[r²SCAN] melt-quenched amorphous InGaZnO₄ (quench rate 270 K/ps), In atom (neighbours O at 2.06, 2.11, 2.16, 2.19 and 2.23 Å; nearest metal In at 3.22 Å; 4.35 Å from the defect) at an O vacancy (charge +1; the missing O was bonded to 3 In and 1 Ga; nearest metals In at 2.1 Å, In at 2.3 Å, Ga at 2.7 Å, In at 2.8 Å and In at 3.6 Å) (remark: a learned potential made the glass; it may ionize in a larger cell; this form is never the stable one in HSE06): spin-up minus spin-down s-electron count in the atomic PAW sphere = 0.005 electrons, p contribution to the atom's net spin in its projector augmented-wave (PAW) sphere = 0.001 electrons, net spin of d character in the atom's projector augmented-wave sphere = 0.001 electrons
[ωB97M-V//PBE0-D3(BJ)] the gas-phase reaction [Au(iPr-fmd)]2 → 2 Au(iPr-fmd), iPr-fmd: N,N'-diisopropylformamidinato (remark: not checked against measurements): enthalpy of dissociation at 298 K = 512.8 kJ/mol, Gibbs free energy change of the reaction at 298 K and 1 bar = 437 kJ/mol, Gibbs free energy change of the reaction at 500 K and 1 bar = 384 kJ/mol, Gibbs free energy change of the reaction at 700 K and 1 bar = 333 kJ/mol
[r2SCAN+rVV10] pristine anatase TiO₂(101), reaction HfCl3* → HfCl2* + Cl* (further dissociation; following HfCl4 → HfCl3* + Cl*; the grafted Hf is bonded to three O of the surface), 1.16 nm² surface cell (remark: not checked against measurements): ΔE‡ = 0.09 eV, barrier for the reverse reaction = 0.02 eV
[transition-state theory on rev-vdW-DF2//r2SCAN+rVV10 (no better than guessing on published processes)] OH-terminated Cu₂O(100) (5.6 bridging groups per nm², a model for native Cu oxide) relative to OH-terminated amorphous SiO₂ (4.1 groups per nm²), initial uptake of bis(acetylacetonato)dicarbonylruthenium with no inhibitor, P_prec = 10 Pa (remark: this method missed its lab check on sticking probabilities; first steps on ideal surfaces, not a film's selectivity; one patch of a glass that a learned potential made; the slab has a lower form; this approach missed its lab check on selectivity; uptake on SiO2 is rough; uptake on oxidised Cu is rough): lg of the uptake rate on surface-oxidised Cu relative to that on SiO₂, at 250 °C = -0.6, lg of the uptake rate on surface-oxidised Cu relative to that on SiO₂, at 350 °C = -1.3